DFT results

compound, case, method, In-As distance at the transition state (a bond that the reaction forms) [Å], C-As distance at the transition state (a bond that the reaction forms) [Å], In-C distance at the transition state (a bond that the reaction breaks) [Å], lower bound on the transition state's imaginary frequency [cm-1]
clean InAs(001)-β2(2×4), "reaction In(CH3)3(g) → In(CH3)2* + CH3* (dissociative adsorption) at the two atoms of one dimer (bare As and bare As), the dimer is a top one, 2.96 nm² cell", r2SCAN+rVV10, 4.39, 2.36, 2.62, 162